When the reaction Cu(dmap)2 → Cu(dmap)* + dmap* (Cu(dmap)2 = bis(1-dimethylamino-2-propoxo)copper) at a full inhibitor layer of aniline (bound by aniline → C6H6N* + ½ H2; 4.5 per nm²) on clean TiN(100) (supercell area 1.78 nm², p_gas = 10 Pa) is calculated with transition-state theory on r2SCAN+rVV10 (remark: not checked against measurements; a surface atom is drawn up, over an unknown barrier; from a constrained structure, not a true saddle; its electronic state is in doubt; the final products' energy is unknown; with estimated vibrations), the log10(net TOF / s⁻¹) at 150 °C, without competing reactions is -50.0, the log10(net TOF / s⁻¹) at 250 °C, without competing reactions is -41.0 and the log10(net TOF / s⁻¹) at 350 °C, without competing reactions is -34.9.
We ran transition-state theory on r2SCAN+rVV10 on the reaction Mn(iPr-amd)2 → Mn(iPr-amd)* + iPr-amd* (Mn(iPr-amd)2 = bis(N,N'-diisopropylacetamidinato)manganese) on bare Cu(111) surface (supercell area 1.48 nm², p_gas = 10 Pa) (remark: this method missed its lab check on sticking probabilities; crowded by its periodic images; from a constrained structure, not a true saddle; the adsorbed molecule has a nearly broken bond; the product can fall back, so it assumes a further step that takes 1 s; with estimated vibrations) and found that its log10(net TOF / s⁻¹) at 150 °C, without competing reactions is 3.8, its log10(net TOF / s⁻¹) at 250 °C, without competing reactions is 3.5, its log10(net TOF / s⁻¹) at 350 °C, without competing reactions is 3.2 and its log10(net TOF / s⁻¹) at 450 °C, without competing reactions is 1.1.
We ran transition-state theory on HSE06-D3(BJ)//r2SCAN+rVV10 on the reaction O-H* + Ru(EtCp)(NC4H4) → O-Ru(NC4H4)* + EtCpH (Ru(EtCp)(NC4H4) = (ethylcyclopentadienyl)(pyrrolyl)ruthenium) on native oxide of molybdenum, modeled as amorphous MoO₃ with 4.1 OH per nm² (supercell area 1.46 nm², p_gas = 10 Pa) (remark: r2SCAN+rVV10 missed its lab check on sticking probabilities; one patch of a glass that a learned potential made) and found that its log10(net TOF / s⁻¹) at 150 °C, without competing reactions is -9.1, its log10(net TOF / s⁻¹) at 250 °C, without competing reactions is -5.9, its log10(net TOF / s⁻¹) at 350 °C, without competing reactions is -4.4 and its log10(net TOF / s⁻¹) at 450 °C, without competing reactions is -3.4.
We ran transition-state theory on rev-vdW-DF2//r2SCAN+rVV10 on the reaction [C6H5O3P]H* + HfCl4 → [C6H5O3P]HfCl3* + HCl at a full inhibitor layer of phenylphosphonic acid (bound by PhPO3H2 + OH* → PC6H6O3* + H2O; 3.4 per nm²), less one molecule per cell, on a-SiO₂ slab with 4.1 surface OH per nm² (supercell area 1.45 nm², p_gas = 10 Pa) (remark: not checked against measurements; from a constrained structure, not a true saddle; one patch of a glass that a learned potential made; the constraint may raise the top; the products lie above the transition state; the slab has a lower form; with estimated vibrations) and found that its log10(net TOF / s⁻¹) at 150 °C, without competing reactions is 4.2, its log10(net TOF / s⁻¹) at 250 °C, without competing reactions is 4.1 and its log10(net TOF / s⁻¹) at 350 °C, without competing reactions is 4.1.